Simulation summary

interstitial O near the interface of amorphous HfO2 on amorphous InGa3Zn2O8, 5.9 Å into the amorphous InGa3Zn2O8 from interface 1, bonded to 1 Ga + 1 O + 1 Zn at charge 0, bonded to 3 Ga at charge -2 by TASK (remark: one site in one model; a metastable level in HSE06; the glass itself may hold the carrier; includes a wider rearrangement of the stack; the defect moves or rebonds away from this site; not converged with the cell's size; its depth differs with its charge; the same calculation in HSE06 missed its lab check) → (-1/-2) charge transition level above the VBM of amorphous InGa3Zn2O8 0.55 eV
Zn_Al defect near the interface between amorphous Al2O3 and the amorphous InGa3Zn2O8 beneath it, 6-coordinated site (all O) in amorphous Al2O3, 0.7 Å away from interface 1 by HSE06 (remark: one site in one model; the glass itself may hold the carrier; this method missed its lab check) → (0/-1) charge transition level above the VBM of amorphous InGa3Zn2O8 0.60 eV, E_CBM(a-InGa3Zn2O8) − ε(0/-1) 2.26 eV, (0/-1) charge transition level above the VBM of amorphous Al2O3 0.33 eV, E_CBM(a-Al2O3) − ε(0/-1) 5.11 eV